Computed values

- orthorhombic ordered Hf<sub>0.25</sub>Zr<sub>0.5</sub>Ti<sub>0.25</sub>O<sub>2</sub> [Cmm2], neutral O vacancy defect (site 2 of 4), 24-atom cell: PBEsol (remark: doubtful: the moment doesn't fit the electron count, so bands are partly filled on this k-mesh) total spin moment m<sub>s</sub> of the cell 0.501 Bohr magnetons, largest atomic spin magnetic moment 0.160 Bohr magnetons
- In2SeS2 [Cc], Cl substituting for Se, 25% Cl: r2SCAN total spin moment m<sub>s</sub> of the cell 0.926 Bohr magnetons, largest atomic spin magnetic moment 0.205 Bohr magnetons